| compound | symmetry | method | remark | energy of formation [eV/atom] | experiment |
|---|---|---|---|---|---|
| CuZnS2 | P-4m2 | PET-OMat-S (machine-learned potential) | - | -0.46 | - |
| Be3Cd3S5Se | #156 | DFT (PBEsol) | - | -0.70 | - |
| AlInN4Sc2 | #156 | DFT (PBE) | - | -1.08 | - |
| BLiSTe | #25 | PBE+D3(BJ) | doubtful: it includes the strain energy of another functional's geometry | -0.38 | - |
| La2ScTa | Pmm2 | vdW-DF-cx | - | 0.45 | - |
| AsB3Sb2 | #44 | DFT (PBEsol) | - | 0.27 | - |
| AlGa3N3As | Cm | DFT (PBE) | - | -0.36 | - |
| CrNTi | #65 | PET-OMat-S (machine-learned potential) | - | -0.90 | - |
| CaCO3 | Ama2 | MACE-MPA-0 (machine-learned potential) | - | -2.41 | CaCO3 (calcite, R-3c): formation enthalpy = -2.5018 eV/atom (298 K) |
| La6ZnAlC2 | P4/mmm | DFT (PBE) | doubtful: it includes the strain energy of another functional's geometry | -0.16 | - |
| SeZn | #194 | DFT-LDA | - | -0.38 | SeZn (F-43m): formation enthalpy = -38 kcal/mol (298 K) |
| CaCu5-type Co5La | - | SevenNet-l3i5 (machine-learned potential) | - | -0.07 | - |
| Ge3SiSn4 | #156 | rSCAN | doubtful: it includes the strain energy of another functional's geometry | 0.07 | - |
| HgPbSe2 | #156 | DFT-LDA | - | -0.19 | - |
| CdSiTe4Zn | #39 | DFT (PBEsol) | - | -0.21 | - |
| GeSnTa2 | #156 | PET-MAD-S 1.6 (machine-learned potential) | - | 0.55 | - |
| AlFeTb | #38 | DFT (PBE) | - | -0.28 | - |
| Cu3PS4 | #7 | DFT (PBEsol) | - | -0.20 | - |
| AlCCr | #166 | PET-OMat-S (machine-learned potential) | doubtful: it includes the strain energy of another functional's geometry | 0.50 | - |
| Ge2HfTi | #59 | DFT (PBE) | - | -0.46 | - |
| Cs6Se2ICl | P-6m2 | DFT-LDA | - | -1.26 | - |
| Sn5Ge3O8 | Cm | DFT-LDA | doubtful: it includes the strain energy of another functional's geometry | -1.31 | - |
| Ba2F3N3Ti2 | #8 | DFT (PBE) | - | -2.10 | - |
| NiPtSi2Zr | #119 | MACE-MPA-0 (machine-learned potential) | - | -0.87 | - |